(111) L12 AuPd3 surface, 4.5 Å thick film | GGA-PBEsol | mean distance to the nearest neighbour: 2.750 Å | distance between the film's outermost nuclei: 2.405 Å | shortest distance between two atoms: 2.742 Å
Li2AgAlN2 (space group Pmn21), (100) surface, 8.0 Å film | GGA-PBE (remark: doubtful: the cells may differ in a second way, such as a distortion that only some of them made, so their differences needn't come from the stated change) | mean distance to the nearest neighbour: 1.944 Å | distance between the film's outermost nuclei: 8.445 Å | shortest distance between two atoms: 1.827 Å
(010) NiAuSn8 surface (space group C222, no. 21), 5.8 Å thick film | GGA-PBE | mean distance to the nearest neighbour: 2.721 Å | distance between the film's outermost nuclei: 2.730 Å | shortest distance between two atoms: 2.699 Å
NiPt (space group R-3m), (10-10) surface, 3.8 Å film | LDA | mean distance to the nearest neighbour: 2.450 Å | distance between the film's outermost nuclei: 2.757 Å | shortest distance between two atoms: 2.354 Å
(110) B2 NiAl surface (space group Pm-3m, no. 221), 10.1 Å thick film | GGA-PBEsol | mean distance to the nearest neighbour: 2.439 Å | distance between the film's outermost nuclei: 8.243 Å | shortest distance between two atoms: 2.391 Å
(11-20) ZnSiN2 surface (space group R3m, no. 160), 7.6 Å thick film | GGA-PBEsol | mean distance to the nearest neighbour: 1.761 Å | distance between the film's outermost nuclei: 6.834 Å | shortest distance between two atoms: 1.639 Å
(100) Au5CuSn6 surface (space group C2/m, no. 12), 13.2 Å thick film | GGA-PBEsol | mean distance to the nearest neighbour: 2.729 Å | distance between the film's outermost nuclei: 11.66 Å | shortest distance between two atoms: 2.608 Å
(010) Ge2N2O surface (space group Cmc21, no. 36), 8.8 Å thick film | GGA-PBE | mean distance to the nearest neighbour: 1.785 Å | distance between the film's outermost nuclei: 7.369 Å | shortest distance between two atoms: 1.731 Å
(100) Zr2Ti2NbN5 surface (space group C2/m, no. 12), 4.5 Å thick film | GGA-PBEsol | mean distance to the nearest neighbour: 2.010 Å | distance between the film's outermost nuclei: 3.253 Å | shortest distance between two atoms: 1.914 Å
ZrSeTe (space group P3m1, no. 156), ultrathin sheet, 3-layer | PBE+D3(BJ) | mean distance to the nearest neighbour: 2.752 Å | height between the outermost atoms: 16.14 Å | mean spacing of the layers: 6.355 Å
(001) C54 TiGe2 surface, 8.8 Å thick film | GGA-PBE | mean distance to the nearest neighbour: 2.620 Å | distance between the film's outermost nuclei: 6.796 Å | shortest distance between two atoms: 2.583 Å
(11-20) MoCoNiSi3 surface (space group R3m, no. 160), 3.8 Å thick film | GGA-PBEsol | mean distance to the nearest neighbour: 2.278 Å | distance between the film's outermost nuclei: 2.349 Å | shortest distance between two atoms: 2.232 Å
(010) In3Sn surface (space group Cm, no. 8), 5.5 Å thick film | GGA-PBEsol | mean distance to the nearest neighbour: 2.876 Å | distance between the film's outermost nuclei: 3.204 Å | shortest distance between two atoms: 2.865 Å
α-SnO, ultrathin sheet, 4-layer | rev-vdW-DF2 | mean distance to the nearest neighbour: 2.245 Å | height between the outermost atoms: 17.02 Å | mean spacing of the layers: 4.890 Å
Ga2Al3Sb5 (space group Imm2), (100) surface, 4.4 Å film | r²SCAN | mean distance to the nearest neighbour: 2.611 Å | distance between the film's outermost nuclei: 2.739 Å | shortest distance between two atoms: 2.602 Å
(100) LiC surface (space group Immm, no. 71), 10.9 Å thick film | r²SCAN | mean distance to the nearest neighbour: 1.712 Å | shortest distance between two atoms: 1.250 Å